Simulation summary

compound, space group, functional, D(EF) [per eV per atom]
Cu3PdHf2, P4mm, r2SCAN, 0.33